Within r²SCAN, the ordered Ge0.5Si0.5S2 (100) surface (I-4, #82) is found to have an IP of 6.31 eV.

Within r²SCAN, the (101) surface of ZnUO4 (P2/c) is found to have an IP of 7.66 eV.

Within r2SCAN+rVV10, the ZnTl2Cl4 (001) surface (Pnma, #62) is found to have an IP of 6.81 eV.

Within r2SCAN+U+rVV10, the ReMoCsO7 (010) surface (Cmc2_1, #36) is found to have an IP of 7.07 eV.

Within r²SCAN, the (001) surface of Cs3GdSc2O6 (C2/m) is found to have an IP of 1.68 eV.

the HfCl2 (0001) surface (P6_3/mmc, #194) was studied in r2SCAN+D4, where its IP equals 3.84 eV.

the Ba3B2Te6 (0001) surface (R-3c, #167) was studied in r²SCAN, where its IP equals 5.04 eV.

Within r2SCAN+rVV10, the Mg2SrSe3 (10-12) surface (P-3m1, #164) is found to have an IP of 5.01 eV.